cubic Pb₄SSe₃ (Pm3̄m, #221); MACE-MPA-0 (machine-learned potential) (remark: doubtful: the cell and its end members may not have kept one structure); energy of mixing from PbS and PbSe in the Fm-3m structure 4.735 meV/atom